| compound | case | functional | remark | result |
|---|---|---|---|---|
| reduced-density amorphous InGaZnO$_4$ (ρ = 5.53 g cm⁻³) | H atom (neighbours Ga at 1.58 Å (which has 3 O), In at 2.28 Å (5 O); nearest O at 2.66 and 2.66 Å) at an O vacancy holding two H (charge 0; as two H on metals; the missing O was bonded to 1 In and 2 Ga; nearest metals Ga at 1.6 Å, In at 2.2 Å, Ga at 2.5 Å, Zn at 2.9 Å and Ga at 3.6 Å) | r2SCAN | such values missed their lab check, which had only other elements; a learned potential made the glass | ²H quadrupolar coupling constant (C_Q) 0.070 MHz; electric field gradient asymmetry parameter 0.17 |
| Cu$_{80}$C$_{20}$ with an amorphous structure | simulated melt quench, clamped nuclei | PBEsol + Kubo-Greenwood | the same calculation in r2SCAN missed its lab check on glasses; some light atoms bonded to each other; not fully relaxed; a learned potential made the glass | ρ$_0$ 139 μΩ-cm |